Calculated properties

tetragonal Ba₄Ga (001) [I4/m, tetragonal], film 12.5 angstroms in thickness
functional: SCAN+rVV10
calculated bandgap energy: 0.0 eV

NbCoP [Pnma], (100) surface, 12.1 Å film
functional: MS-PBEl
calculated bandgap energy: 0.0 eV